First-principles data

Mg2PbMnO6 (space group R3) was studied in LDA, where its largest spin moment on one atom equals 2.900 μB. Within HSE06, nickel aluminate (NiAl2O4) (space group I41/amd, #141) is found to have a largest spin moment on one atom of 1.751 μB. Within HSE06, Ru substituting for Ag (RuAg) in monoclinic silver carbonate (1 in 12) (remark: doubtful: differences from other cells or methods may come from unequal k-meshes, smearings or other settings) is found to have a largest spin moment on one atom of 1.851 μB. A neutral Si self-interstitial (Si_i) in SnSi4 (space group Imma, #74) (50-atom cell) was studied in LDA, where its largest spin moment on one atom equals 0.000 μB. MgAg2MnO4 (space group P2/m) was studied in TASK, where its largest spin moment on one atom equals 3.190 μB. potassium pentafluoromanganate(III) (K2MnF5) (space group P4/mmm, #123) was studied in HSE06 (remark: not the ground state), where its largest spin moment on one atom equals 3.765 μB. Within PBEsol+U, a slab cut parallel to the (001) plane of thulium (Tm) (about 8 Å thick, with La for the outermost Tm) is found to have a largest spin moment on one atom of 1.180 μB. Within LDA, Ge substituting for O in AgNCO (space group P21/m) (1 in 8) (remark: doubtful: differences from other cells or methods may come from unequal k-meshes, smearings or other settings) is found to have a largest spin moment on one atom of 0.635 μB.